First-principles data

At the DFT (r2SCAN) level, Ho$_2$ZnS$_2$O$_{14}$Te$_2$ in P-1 (at T = 300 K) shows a frequency below which phonons contribute 50% of κ$_L$ of 41 cm-1 and a frequency below which phonons contribute 90% of κ$_L$ of 202 cm-1. At the r2SCAN+U level, CrYSeO$_6$ in P-31c (at T = 600 K) shows a frequency below which phonons contribute 50% of κ$_L$ of 93 cm-1 and a frequency below which phonons contribute 90% of κ$_L$ of 288 cm-1. At the DFT (r2SCAN) level, Rh$_3$Cr in Pm-3m (at T = 600 K) shows a frequency below which phonons contribute 50% of κ$_L$ of 124 cm-1 and a frequency below which phonons contribute 90% of κ$_L$ of 182 cm-1. At the DFT (r2SCAN) level, Al5C3N in P63mc (at 300 K) shows a frequency below which phonons contribute 50% of κ$_L$ of 149 cm-1 and a frequency below which phonons contribute 90% of κ$_L$ of 352 cm-1. According to r2SCAN+U, ilmenite-type manganese metastannate (at T = 600 K) has a frequency below which phonons contribute 50% of κ$_L$ of 64 cm-1 and a frequency below which phonons contribute 90% of κ$_L$ of 179 cm-1. At the r2SCAN+rVV10 level, CeLa$_3$Na$_4$S$_8$ in R-3m (at T = 300 K) shows a frequency below which phonons contribute 50% of κ$_L$ of 57 cm-1 and a frequency below which phonons contribute 90% of κ$_L$ of 107 cm-1. At the r2SCAN+rVV10 level, orthorhombic CsSm2CuSe4 in No. 63 (at 300 K) shows a frequency below which phonons contribute 50% of κ$_L$ of 36 cm-1 and a frequency below which phonons contribute 90% of κ$_L$ of 77 cm-1. According to r2SCAN+U+rVV10, Mo$_2$Cs$_3$Cl$_9$ in P6$_3$/mmc (at T = 300 K) has a frequency below which phonons contribute 50% of κ$_L$ of 23 cm-1 and a frequency below which phonons contribute 90% of κ$_L$ of 53 cm-1. According to DFT (r2SCAN), MgBa$_2$O$_3$ in C2/c (at T = 300 K) has a frequency below which phonons contribute 50% of κ$_L$ of 43 cm-1 and a frequency below which phonons contribute 90% of κ$_L$ of 296 cm-1. According to DFT (r2SCAN), In$_3$MnMg$_2$S$_8$ in C2/m (at T = 300 K) has a frequency below which phonons contribute 50% of κ$_L$ of 38 cm-1 and a frequency below which phonons contribute 90% of κ$_L$ of 106 cm-1. At the DFT (r2SCAN) level, Nb$_3$YS$_6$ in P6$_3$/mcm (at T = 600 K) shows a frequency below which phonons contribute 50% of κ$_L$ of 75 cm-1 and a frequency below which phonons contribute 90% of κ$_L$ of 162 cm-1. At the DFT (r2SCAN) level, InMn$_2$AgS$_4$ in I-42m (at T = 300 K) shows a frequency below which phonons contribute 50% of κ$_L$ of 31 cm-1 and a frequency below which phonons contribute 90% of κ$_L$ of 109 cm-1. According to DFT (r2SCAN), Cu2GaAlO4 in P-3m1 (at 300 K) has a frequency below which phonons contribute 50% of κ$_L$ of 72 cm-1 and a frequency below which phonons contribute 90% of κ$_L$ of 289 cm-1. According to DFT (r2SCAN), Ga2Se2S in Cc (at 300 K) has a frequency below which phonons contribute 50% of κ$_L$ of 41 cm-1 and a frequency below which phonons contribute 90% of κ$_L$ of 77 cm-1. According to DFT (r2SCAN), Sc$_2$Ba$_2$O$_5$ in Pbam (at T = 300 K) has a frequency below which phonons contribute 50% of κ$_L$ of 57 cm-1 and a frequency below which phonons contribute 90% of κ$_L$ of 311 cm-1. According to DFT (r2SCAN), PtSrSbO$_6$ in P312 (at T = 600 K) has a frequency below which phonons contribute 50% of κ$_L$ of 61 cm-1 and a frequency below which phonons contribute 90% of κ$_L$ of 151 cm-1.